* Si in P63/mmc, B on Si's site at the I3 (T2) stacking fault on (0001), charge -1: r²SCAN (VASP) (remark: not checked against measurements) segregation energy at the site closest to the fault plane (negative = bound) -0.016 eV, ΔE_seg (most favorable site near the fault, negative = segregation favored) -0.050 eV
* cubic RuAl intermetallic in Pm-3m, substitutional Ta on the Ru sublattice at an anti-phase boundary on (112), 1/2[11-1] translation, with the structure then moved off ideal parallel to the fault plane: RPBE on r²SCAN geometries (remark: not checked against measurements) segregation energy at the site closest to the fault plane (negative = bound) -0.924 eV
* hexagonal Re in P6_3/mmc, substitutional Pb solute on the Re site at the (0001) deformation fault (I2): RPBE on r²SCAN geometries (remark: not checked against measurements; the reference site may not be converged) segregation energy at the site closest to the fault plane (negative = bound) -0.163 eV
* single Ni-for-Co substitution 0.9 Å under the mixed Co–Si termination of CoSi(100): BEEF-vdW on rescaled rev-vdW-DF2 geometries (remark: the same calculation in rev-vdW-DF2 missed its lab check on pure metals) E_seg (vs. equivalent site 4.3 Å deep, negative when this site is preferred) -0.07 eV
* Si in place of one Rh atom 0.8 Å below the Si-terminated MnP-type RhSi(011) surface, lattice constants ordered b < a < c: rev-vdW-DF2 (remark: this method missed its lab check on pure metals; metastable, as a structure with a displaced host atom lies lower; reference state: a whole plane shifted sideways, so it may depend on the slab's size) E_seg (vs. equivalent site 3.3 Å deep, negative when this site is preferred) -0.53 eV
* hexagonal GaN (gallium nitride) in P6_3mc, As_Ga at the PSF on the (11-20) plane, fault vector 1/2[1-101], defect charge q = 0: PBEsol on r²SCAN geometries (remark: not checked against measurements) segregation energy at the site closest to the fault plane (negative = bound) -1.164 eV
* cubic Cu in Fm-3m, Ag_Cu at the (111) intrinsic stacking fault: r2SCAN (remark: not checked against measurements) segregation energy at the site closest to the fault plane (negative = bound) -0.016 eV
* hexagonal SiC in P6_3mc, B_C at a triple Shockley stacking fault (3SSF) of type (5,3) on (0001), 4H polytype, Zhdanov notation read towards the Si face, charge state -1: r²SCAN (VASP) (remark: not checked against measurements; uncertain by about 0.01 eV from the potential step across the fault) energy change on moving the guest from a bulk cubic site on its lower-energy side of the polar fault to the site nearest the fault plane (negative if bound) 0.068 eV
* cubic Au in Fm-3m, Zr_Au at the unstable stacking fault along the 1/6[11-2] slip path on (111): RPBE on r²SCAN geometries (remark: not checked against measurements) segregation energy at the site closest to the fault plane (negative = bound) 0.051 eV, ΔE_seg (most favorable site near the fault, negative = segregation favored) -0.004 eV
* cubic Ge in Fd-3m, B_Ge at the (111) CTB, defect charge 0, associated charge carrier included, high-doping limit: PBEsol on rescaled r²SCAN geometries (VASP) (remark: not checked against measurements) segregation energy at the site closest to the fault plane (negative = bound) 0.057 eV, ΔE_seg (most favorable site near the fault, negative = segregation favored) -0.001 eV
* cubic GaP (gallium phosphide) in F-43m, substitutional Ge on the Ga sublattice at an anti-phase boundary on (110), after a lateral shift from the ideal structure, charge state +1: r2SCAN (remark: not checked against measurements; the reference site may not be converged) segregation energy at the site closest to the fault plane (negative = bound) -0.405 eV
* δ-Ni2Si(100) slab with one atom of its terminating Ni plane replaced by B, lattice constants ordered b < a < c: BEEF-vdW on rescaled rev-vdW-DF2 geometries (remark: the same calculation in rev-vdW-DF2 missed its lab check on pure metals) E_seg (vs. equivalent site 4.4 Å deep, negative when this site is preferred) -1.73 eV
* cubic Ru in Fm-3m, Ag_Ru at the (111) intrinsic stacking fault: RPBE on rescaled r²SCAN geometries (VASP) (remark: not checked against measurements; the reference site may not be converged) segregation energy at the site closest to the fault plane (negative = bound) 0.586 eV, ΔE_seg (most favorable site near the fault, negative = segregation favored) -0.078 eV
* cubic AlAs (aluminum arsenide) in F-43m, In_Al at the (111) intrinsic stacking fault, net charge 0 e: HSE06 on r²SCAN geometries (remark: not checked against measurements) segregation energy at the site closest to the fault plane (negative = bound) -0.014 eV
* cubic ZnTe (zinc telluride) in F-43m, Co_Zn at the (111) intrinsic stacking fault, net charge 0 e: PBEsol on r²SCAN geometries (remark: not checked against measurements) segregation energy at the site closest to the fault plane (negative = bound) 0.039 eV, ΔE_seg (most favorable site near the fault, negative = segregation favored) 0.010 eV
* cubic GaAs (gallium arsenide) in F-43m, substitutional Be on the Ga site at the (111) extrinsic stacking fault, net charge -1 e: r²SCAN (VASP) (remark: not checked against measurements; uncertain by about 0.005 eV from the potential step across the fault) dopant segregation energy at the site closest to the fault plane, taken from the side of the polar fault with the lower dopant energy, negative values meaning segregation is favored 0.017 eV